DFT results

tetragonal Mg2Cd2CoCu3 [P4mm], superlattice with a 1 + 1 repeat by DFT-LDA => net magnetic moment μ 0.08 μB per atom